DFT results

According to LAK on r2SCAN geometries, an H atom (of a hydroxyl; nearest O at 0.975 and 2.25 Å; its O has Ga at 1.85 Å (which has 4 O), Zn at 1.99 Å (4 O)) at an O vacancy holding two H (charge +2; as one H on metal and a hydroxyl; the missing O was bonded to 1 In, 1 Ga and 2 Zn; nearest metals Ga at 1.8 Å, In at 2.1 Å, Zn at 2.4 Å, Zn at 2.5 Å and In at 3.5 Å) in a-InGaZnO₄ obtained at a quenching rate of 270 K ps⁻¹ (remark: such values missed their lab check, which had only other elements; a learned potential made the glass) has an electric quadrupole coupling constant C_Q of the ²H nucleus of 0.267 MHz and a η (EFG) of 0.03.